Compound	Space group	System	Functional	Magnetization M [μB per atom]
trigonal Al4 Co1 Ni4 Ru2	#156	sheared by +2.25% between the [11-20] and [1-100] axes	r2SCAN meta-GGA	0.32